First-principles data

* Li/P co-doped rocksalt GaN with 12.5% Li and 12.5% P on the cation sites, fully relaxed, single Ga<sub>36</sub>Li<sub>6</sub>P<sub>6</sub>N<sub>48</sub> SQS: LDA (remark: not checked against measurements) lattice constant a 4.159 Å
* layered hexagonal AlN co-doped with 8.33 cat% Li and 8.33 cat% Ta, held flat, fully relaxed, single Al<sub>40</sub>Li<sub>4</sub>Ta<sub>4</sub>N<sub>48</sub> SQS: r2SCAN+rVV10 (remark: not checked against measurements) lattice constant a 3.322 Å, lattice constant c 4.215 Å
* Li/Ta co-doped rocksalt AlN with 16.7% Li and 16.7% Ta on the cation sites, fully relaxed, single Al<sub>32</sub>Li<sub>8</sub>Ta<sub>8</sub>N<sub>48</sub> SQS: PBEsol (remark: not checked against measurements) lattice constant a 4.141 Å
* perovskite SrTiO3 with 2 Ca for Sr and 2 Hf for Ti in 8 formula units, one quasi-random cell, stress-free, space group P1, pseudocubic axes a ≤ b ≤ c: LDA (remark: not checked against measurements) lattice constant a 3.873 Å, lattice constant b 3.877 Å, lattice constant c 3.908 Å, volume per formula unit 58.68 Å³
* perovskite SrZrO<sub>3</sub> supercell of 8 formula units with 1 Zr replaced by Y and another 1 by Ta, most stable configuration found, fully relaxed, P-1 symmetry, pseudocubic a ≤ b ≤ c: LDA (remark: not checked against measurements) lattice constant a 4.051 Å, lattice constant b 4.063 Å, lattice constant c 4.069 Å, volume per formula unit 66.96 Å³, mean bond angle at the anions that join octahedra 153.6 degrees, largest deviation of a cell angle from 90° 0.7 degrees
* sphalerite-type AlN with Mg and W occupying 25% and 8.33% of the cation sublattice, respectively, fully relaxed, single Al<sub>32</sub>Mg<sub>12</sub>W<sub>4</sub>N<sub>48</sub> SQS: PBEsol (remark: not checked against measurements) lattice constant a 4.491 Å
* wz-ZnS with a cation-site Ca concentration of 4.17%, fully relaxed, single Zn<sub>46</sub>Ca<sub>2</sub>S<sub>48</sub> SQS: r2SCAN+rVV10 (remark: not checked against measurements) lattice constant a 3.820 Å, lattice constant c 6.252 Å
* Fe-doped zinc-blende GaN (8.33% of cations replaced), fully relaxed, single Ga<sub>44</sub>Fe<sub>4</sub>N<sub>48</sub> SQS: r2SCAN (remark: not checked against measurements; an electronic state is unsure) lattice constant a 4.504 Å
* Sc-doped layered hexagonal ZnO with charge-compensating cation vacancies (Sc on 12.5%, vacancies on 6.25% of cation sites), layers held flat, fully relaxed, single Zn<sub>39</sub>Sc<sub>6</sub>O<sub>48</sub> SQS: r2SCAN+rVV10 lattice constant a 3.426 Å, lattice constant c 4.485 Å
* hafnium-doped rocksalt Zn<sub>0.67</sub>Mg<sub>0.33</sub>O, dopant site fraction 4.17%, compensating cation-vacancy site fraction 4.17%, fully relaxed, single Zn<sub>28</sub>Mg<sub>16</sub>Hf<sub>2</sub>O<sub>48</sub> SQS: r2SCAN (remark: not checked against measurements) lattice constant a 4.264 Å
* superlattice of alternating (111) layers of perovskite CaTiO<sub>3</sub> and CaHfO<sub>3</sub>, period of 3 + 1 cation planes, relaxed to zero stress, P21/c, pseudocubic frame with a ≤ b ≤ c: PBEsol (remark: not checked against measurements) lattice constant a 3.839 Å, lattice constant b 3.854 Å, lattice constant c 3.854 Å, volume per formula unit 57.01 Å³, mean bond angle at the anions that join octahedra 151.5 degrees, largest deviation of a cell angle from 90° 1.3 degrees
* wurtzite Al<sub>0.67</sub>Sc<sub>0.33</sub>N co-doped with Ca (8.33% of cation sites) and Ti (8.33% of cation sites), fully relaxed, single Al<sub>24</sub>Sc<sub>16</sub>Ti<sub>4</sub>Ca<sub>4</sub>N<sub>48</sub> SQS: r2SCAN (remark: not checked against measurements) lattice constant a 3.356 Å, lattice constant c 5.000 Å
* Mg/W co-doped rocksalt GaN with 37.5% Mg and 12.5% W on the cation sites, fully relaxed, single Ga<sub>24</sub>Mg<sub>18</sub>W<sub>6</sub>N<sub>48</sub> SQS: PBEsol (remark: not checked against measurements) lattice constant a 4.303 Å
* layered hexagonal (held flat) ZnO with Na on 4.17% of the cation sites and compensating vacancies on 2.08% of the O sites, stress-free, one quasi-random Zn46Na2O47 cell: r2SCAN (remark: not checked against measurements) lattice constant a 3.439 Å, lattice constant c 4.453 Å
* wurtzite GaN:Ca (18.8% of cation sites) with compensating N vacancies (6.25% of N sites), fully relaxed, single Ga<sub>39</sub>Ca<sub>9</sub>N<sub>45</sub> SQS: HSE06 (remark: not checked against measurements) lattice constant a 3.290 Å, lattice constant c 5.290 Å
* Lu<sub>2</sub>Ni<sub>2</sub>Al [Immm]: r2SCAN lattice constant a 4.1081 Å, lattice constant b 5.2739 Å, lattice constant c 8.0683 Å
* layered hexagonal AlN co-doped with 25 cat% Zn and 8.33 cat% Mo, held flat, fully relaxed, single Al<sub>32</sub>Zn<sub>12</sub>Mo<sub>4</sub>N<sub>48</sub> SQS: r2SCAN+rVV10 (remark: not checked against measurements; an electronic state is unsure) lattice constant a 3.334 Å, lattice constant c 4.316 Å
* sphalerite-type GaN with Ca and Ge occupying 4.17% and 4.17% of the cation sublattice, respectively, fully relaxed, single Ga<sub>44</sub>Ca<sub>2</sub>Ge<sub>2</sub>N<sub>48</sub> SQS: r2SCAN (remark: not checked against measurements) lattice constant a 4.527 Å
* polar o-Hf<sub>0.5</sub>Zr<sub>0.5</sub>O<sub>2</sub> with 12.5% of the cations replaced by Ti, (111) film, in-plane biaxial strain -2%, a single quasi-random Hf<sub>14</sub>Zr<sub>14</sub>Ti<sub>4</sub>O<sub>64</sub> configuration: r2SCAN+rVV10 (remark: not checked against measurements) lattice constant a 5.181 Å, lattice constant b 4.962 Å, lattice constant c 5.002 Å
* perovskite BaZrO3 with 1 In for Zr and 1 Nb for Zr in 8 formula units, lowest arrangement found, stress-free, space group P-1, pseudocubic axes a ≤ b ≤ c: r2SCAN+rVV10 (remark: not checked against measurements; its symmetry isn't settled) lattice constant a 4.179 Å, lattice constant b 4.180 Å, lattice constant c 4.190 Å, volume per formula unit 73.19 Å³, mean bond angle at the anions that join octahedra 178.2 degrees
* Zn/O co-doped Al<sub>0.67</sub>Sc<sub>0.33</sub>N (2.08% Zn on metal sites, 2.08% O on anion sites) constrained to the flat-layered hexagonal geometry, fully relaxed, single Al<sub>31</sub>Sc<sub>16</sub>ZnN<sub>47</sub>O SQS: PBEsol (remark: not checked against measurements) lattice constant a 3.433 Å, lattice constant c 4.283 Å
* Li/Hf co-doped rocksalt GaN with 2.08% Li and 4.17% Hf on the cation sites, fully relaxed, single Ga<sub>45</sub>Hf<sub>2</sub>LiN<sub>48</sub> SQS: r2SCAN+rVV10 (remark: not checked against measurements) lattice constant a 4.231 Å
* perovskite CaTiO<sub>3</sub> with 1 K for Ca and 1 Nb for Ti per 8 formula units, one quasirandom arrangement, vanishing stress tensor, sp. gr. P1, pseudocubic directions labeled so that a ≤ b ≤ c: r2SCAN+rVV10 (remark: not checked against measurements) lattice constant a 3.830 Å, lattice constant b 3.831 Å, lattice constant c 3.845 Å, volume per formula unit 56.41 Å³
* polar orthorhombic (Pca21) ZrO2 with Ca on 3.12% of the cation sites and W on 3.12% of the cation sites, stress-free, one quasi-random Zr30CaWO64 cell: r2SCAN (remark: not checked against measurements) lattice constant a 5.292 Å, lattice constant b 5.076 Å, lattice constant c 5.104 Å
* wurtzite GaN co-doped with Sr (8.33% of cation sites) and Hf (8.33% of cation sites), fully relaxed, single Ga<sub>40</sub>Sr<sub>4</sub>Hf<sub>4</sub>N<sub>48</sub> SQS: r2SCAN+rVV10 (remark: not checked against measurements) lattice constant a 3.277 Å, lattice constant c 5.257 Å
* sphalerite-type GaN with Sr and Ti occupying 25% and 25% of the cation sublattice, respectively, fully relaxed, single Ga<sub>24</sub>Sr<sub>12</sub>Ti<sub>12</sub>N<sub>48</sub> SQS: r2SCAN+rVV10 (remark: not checked against measurements) lattice constant a 4.774 Å
* sphalerite-type AlN with As on 8.33% of the anion positions, Al<sub>48</sub>N<sub>44</sub>As<sub>4</sub> cell at its equilibrium lattice parameters: PBEsol (remark: not checked against measurements) lattice constant a 4.473 Å
* zinc blende Zn0.67Mg0.33O with Sc on 12.5% of the cation sites and compensating vacancies on 6.25% of the cation sites, stress-free, one quasi-random Zn23Mg16Sc6O48 cell: PBEsol (remark: not checked against measurements) lattice constant a 4.573 Å
* sphalerite-type AlN with Ca and Ge occupying 4.17% and 4.17% of the cation sublattice, respectively, fully relaxed, single Al<sub>44</sub>Ca<sub>2</sub>Ge<sub>2</sub>N<sub>48</sub> SQS: PBEsol (remark: not checked against measurements) lattice constant a 4.413 Å
* rock salt Zn0.67Mg0.33O with Se on 2.08% of the anion sites, fully relaxed, single Zn<sub>32</sub>Mg<sub>16</sub>O<sub>47</sub>Se SQS: PBEsol (remark: not checked against measurements) lattice constant a 4.277 Å
* layered hexagonal (held flat) GaN with Lu on 33.3% of the cation sites, clamped to the wurtzite phase's (0001) plane at -1% biaxial strain, one quasi-random Ga32Lu16N48 cell: LDA (remark: not checked against measurements) lattice constant a 3.294 Å, lattice constant c 5.067 Å
* Pca2₁ HfO<sub>2</sub> with 6.25% Lu on cation sites, compensated by vacancies on 1.56% of O sites, (111) film, in-plane biaxial strain 0%, a single quasi-random Hf<sub>30</sub>Lu<sub>2</sub>O<sub>63</sub> configuration: r2SCAN+rVV10 (remark: not checked against measurements) lattice constant a 5.234 Å, lattice constant b 5.029 Å, lattice constant c 5.074 Å